[DFT (r2SCAN)] La3Y3Bi3Te2Se (space group Cm, monoclinic), at 4 GPa: calculated bandgap energy = 0.0 eV